| Crystal | Case | Theory | Remark | Shortest bond length N-Al [Å] | Longest bond length N-Al [Å] |
|---|---|---|---|---|---|
| AlN(0001) surface with three F atoms per four surface Al atoms | surface N atom (bonded to 4 Al; 2.2 Å below the surface's top heavy atom; one of 7 alike) | r2SCAN+rVV10 | the slab has an unscreened polarization field | 1.91 | 1.95 |